(31-3)-oriented Fe5Ga2Mn5 surface (C2/m, No. 12) / r2SCAN meta-GGA / E_vac − E_F: 4.54 eV
BaO2·8H2O (C2/c, No. 15) / r2SCAN meta-GGA / elongation of the Wulff shape: 1.02 / equilibrium morphology flatness: 1.588 / Wulff area ratio A_{hkl}/A_total for the dominant form: 33 % / Wulff-averaged surface energy: 0.36 J/m² / 5 nm particle formation energy: -1.144 eV/atom / sphericity of the Wulff shape: 0.90
(110)-oriented LaOSn surface (Cmcm, No. 63) / r2SCAN meta-GGA (remark: perhaps lowered by a distortion) / specific surface energy: 0.56 J/m²
HgIn2GeN4 (I-42m), (114) surface / r2SCAN meta-GGA / specific surface energy: 1.68 J/m²
CaCrO6Te (P-31c, No. 163) / HSE06 hybrid DFT / calculated minimum direct energy gap: 2.84 eV / calculated band gap with SOC: 2.78 eV
GdIrIn (P-62m), (11-21) surface / RPBE / RPBE-calculated hydrogen adsorption energy ΔE_H*: -0.43 eV / CO adsorption energy (RPBE): -1.814 eV / RPBE adsorption energy difference ΔE_H − ΔE_CO: 1.38 eV
Ag2HgSSnTe3 (Cm, No. 8) / r²SCAN+rVV10 / formation energy: -0.17 eV/atom
Cd2Ga2Se5 (P21) / r2SCAN meta-GGA / shear modulus: 19 GPa / modulus of elasticity: 48 GPa
V54O (P4/mmm), no spin / r2SCAN meta-GGA / D_calc: 6.37 g/cc / E_coh: 4.73 eV/atom / N(E_F): 1.508 per eV per atom
CoCu3Y4 (Pm, No. 6) / r2SCAN meta-GGA / cell volume per atom: 21.2 Å3/atom
(110)-oriented chalcopyrite As2BeSi surface / r2SCAN meta-GGA / specific surface energy: 1.00 J/m²
Ag32RhSe32Sn7 (Cm, No. 8) / r²SCAN+rVV10 (remark: the magnetic order is undecided) / maximum atomic magnetic moment μ_max: 0.32 μB / magnetization: 0.00 T / energetic preference for ferromagnetism over the lowest-lying alternative ordering: -1 meV per magnetic atom
Co3Pd7 (C2/m, No. 12) / r2SCAN meta-GGA / cell volume per atom: 14.1 Å3/atom
HfLi2N2 (P-3m1, No. 164), neutral missing N atom (V_N) / r2SCAN meta-GGA / vacancy-induced change in total magnetic moment: 0.00 μB
(0001)-oriented α-Ti surface (P63/mmc, No. 194) / r2SCAN meta-GGA / E_vac − E_F: 4.53 eV; vs measured: work function = 4.45 eV (hcp, (0001) face)
Bi3Te2S (P-3m1), interstitial Zn / the study of a defect (r²SCAN+rVV10, against HSE06's band edges) / mid-gap defect formation energy in the most favourable chemical-potential limit: 0.99 eV / midgap interstitial formation energy E_form relative to the elemental phase: -0.20 eV
FeTe3V (P21/m, No. 11) / r²SCAN+rVV10 / barrier height for layer gliding: 4.64 meV/Å^2 / interlayer slip barrier (harder-to-shear interface if there are two): 4.64 meV/Å^2
Au3Ca3In (Pnma, No. 62) / r²SCAN+rVV10 / cell volume per atom: 24.0 Å3/atom
InO3Sb (Pna21, No. 33) / r2SCAN meta-GGA / D_calc: 6.83 g/cc / energy relative to the most stable decomposition products: 99 meV per atom / E_coh: 4.22 eV/atom
Zn2TiO4 (Imma), interstitial Zn / the study of a defect (r²SCAN, against HSE06's band edges, with one trapped carrier's self-interaction removed) / mid-gap defect formation energy in the most favourable chemical-potential limit: 0.15 eV / midgap interstitial formation energy E_form relative to the elemental phase: 0.15 eV
Sn4Se3S (R3m), (11-20) surface / r2SCAN meta-GGA (remark: perhaps lowered by a distortion) / specific surface energy: 0.12 J/m²
BaN2O2Si2 (Pbcn, No. 60) / the study of doping limits (r²SCAN, against HSE06's band edges) / n-type doping limit (E_CBM − E_F): 0.43 eV / p-type pinning energy relative to the VBM: 1.34 eV
eta-Nb3Fe3N (Fd-3m) / r²SCAN+rVV10 / maximum atomic magnetic moment μ_max: 2.73 μB / magnetization: 0.88 T / spin polarization ratio at the Fermi energy (absolute value): 85 % / energetic preference for ferromagnetism over the lowest-lying alternative ordering: 87 meV per magnetic atom
CoPaZr (P4/mbm, No. 127) / r2SCAN meta-GGA / net magnetization: 0.00 μ_B/atom
(201)-oriented FeSiZr surface (Pnma, No. 62) / r2SCAN meta-GGA / E_vac − E_F: 3.91 eV
Mg4NiRh (P6222, No. 180) / r²SCAN+rVV10 / D_calc: 4.14 g/cc / energy relative to the most stable decomposition products: 28 meV per atom / E_coh: 3.23 eV/atom / N(E_F): 0.48 per eV per atom
ordered Mg0.75Zn0.25Te (Pmm2, No. 25) / r²SCAN+rVV10 / D_calc: 4.20 g/cc / energy relative to the most stable decomposition products: 13 meV per atom / E_coh: 3.04 eV/atom
Ca5N6Si2 (C2/c, No. 15) / G0W0 with the Bethe-Salpeter equation (from r²SCAN) / G0W0-BSE energy of the first direct exciton: 3.61 eV / calculated exciton binding energy E_b accounted for in the optical band gap: 0.36 eV
Co3Fe4Si3 (R3m, No. 160) / r2SCAN meta-GGA / shear modulus: 124 GPa / modulus of elasticity: 319 GPa
F16Mn7 (P-1, No. 2) / r²SCAN+U / cell volume per atom: 13.3 Å3/atom
Ti2W (P-3m1) / r2SCAN meta-GGA / shear modulus: 52 GPa / modulus of elasticity: 141 GPa
Ce3NpO8 (R-3m) / r2SCAN meta-GGA (remark: the magnetic order is undecided) / net magnetization: 0.25 μ_B/atom